Simulation summary

Q: What does r2SCAN+rVV10 give for AlPtBiSe4 (P21/m, #11)?
A: The net spin moment is 0.00 μB/atom.

Q: What does the RPA on the bulk modulus (on r2SCAN's orbitals) give for Nb4C3N (R-3m, #166)?
A: The bulk modulus in the random-phase approximation is 313 GPa.

Task: estimate the r2SCAN meta-GGA result for Cr2Mn4GeSiC2 (I-42m).
Answer: net spin moment 0.00 μB/atom

Q: What does r2SCAN meta-GGA give for Pd3Si (I-4, #82)?
A: The D_calc is 10.08 g/cm3, the energy above the convex hull of competing phases is 27 meV/atom, the cohesive energy (E_coh) is 4.82 eV per atom and the Fermi-level density of states is 0.41 per eV per atom.
When Pd3Si (Fe3C type, Pnma) is measured, the density is 10.12 g/cm³.

Task: estimate the GGA-PBEsol result for Fe8ScLuB2 (P6/mmm, #191).
Answer: ρel-ph (T = 300 K, lowest-resistivity direction) 27.80 micro-ohm cm, mean spin polarisation of the phonon-limited current 67 %, magnitude of the average transport spin polarization (electron–phonon scattering only) 67 % and largest phonon-limited transport spin polarisation along any direction 77 %

Q: What does r2SCAN meta-GGA give for Mn2CaAs2 (I4/mmm, #139)?
A: The atomic volume is 20.4 Å³ per atom.

Q: What does r2SCAN+U give for WMn2O6 (P321, #150) (remark: the magnetic order is undecided)?
A: The largest atomic magnetic moment is 3.46 μB, the saturation magnetisation μ_0M_s is 0.96 T and the energy by which FM order is favored over the best competing order is 0.0 meV per magnetic atom.

Q: What does r2SCAN meta-GGA give for the Ti2Cu3TlS5(130) surface (Cmcm, #63)?
A: The surface energy σ is 0.39 J/m2.